F at the Σ11 (332)[1-10] symmetric tilt grain boundary in bcc Mo (interstitial, 4.3 solute atoms per nm²) was studied in r2SCAN + Landauer transport (remark: this method missed its lab check on pure metals' clean boundaries; may not be converged), where its solute-induced increase in specific grain boundary resistance equals 0.146 fΩ m², its AR equals 1.06 fΩ m², its average probability of electron reflection equals 56.1 % and its ballistic Landauer conductance per unit area equals 0.5291 ×10¹⁵ S/m².